Computed values

With PBEsol+D3(BJ), we obtain for Te5Se (P2) a calculated smallest direct gap of 0.209 eV.

With DFT-PBE, we obtain for PtPdGe2 (Pmn21) a formation energy of -0.44 eV/atom.

Calculations on Mg2ZnO3 (P2_1/m) with DFT-PBEsol yield a mean distance from Zn to its 6 nearest neighbours of 2.137 Å.

With DFT-PBEsol, we obtain for rhombohedral perovskite BiAlO3 a volume of 11.0 Å³/atom.

With DFT-PBE, we obtain for GaBAs2 (11-20) (P3m1) (3.7 Å film) a calculated band gap of 1.36 eV.

With DFT (LDA), we obtain for a neutral N vacancy (site 1 of 2) in orthorhombic MgGeN2 (Pna21) (32-atom cell) a mean outward shift of the defect site's first shell of neighbours of -0.021 Å and a largest shift of a host atom of 0.113 Å.

Calculations on NaYS2 (R-3m) with DFT-PBE (remark: doubtful: it includes the strain energy of another functional's geometry) yield a formation energy of -1.89 eV/atom.

Calculations on Rh3Te2 (100) (Cmcm) (3.7 Å film) with PET-OMat-S (machine-learned potential) yield a surface energy of 0.55 J/m2.